amorphous Ga-Zn oxide (Ga:Zn = 2:1), O atom (neighbours Ga at 1.87 Å (which has 3 O), Ga at 1.88 Å (5 O), Ga at 1.98 Å (5 O); 3.06 Å from the defect) at an O vacancy (charge 0; the missing O was bonded to 3 Ga; nearest metals Ga at 1.4 Å, Ga at 1.6 Å, Ga at 2.0 Å, Zn at 3.4 Å and Ga at 3.5 Å) | r2SCAN meta-GGA (remark: such values missed their lab check; a learned potential made the glass) | ¹⁷O quadrupolar coupling constant C_Q 4.90 MHz | EFG asymmetry parameter η 0.56
amorphous In-Ga-O with In:Ga = 1:1, O atom (bonded to 3 In at 2.08 to 2.13 Å), quenched sample no. 7, free of defects | r²SCAN with semicore states (remark: such values missed their lab check; a learned potential made the glass) | ¹⁷O quadrupolar coupling constant C_Q 5.97 MHz
amorphous In-Zn-O with In:Zn = 1:2, O atom (bonded to 2 In and 2 Zn; 3.62 Å from the defect) at interstitial H (charge +1; as a hydroxyl; nearest metals Zn at 2.3 Å, Zn at 2.4 Å, Zn at 2.5 Å, In at 2.6 Å and Zn at 2.7 Å) | LAK on r²SCAN geometries (remark: such values missed their lab check; a learned potential made the glass; includes a lasting rearrangement of the glass) | ¹⁷O quadrupolar coupling constant C_Q -3.06 MHz
amorphous In-Zn-O with In:Zn = 5:1, O atom (bonded to 4 In at 2.09 to 2.24 Å), quenched sample no. 7, free of defects | LAK on r²SCAN geometries (remark: such values missed their lab check; a learned potential made the glass) | ¹⁷O quadrupolar coupling constant C_Q 3.01 MHz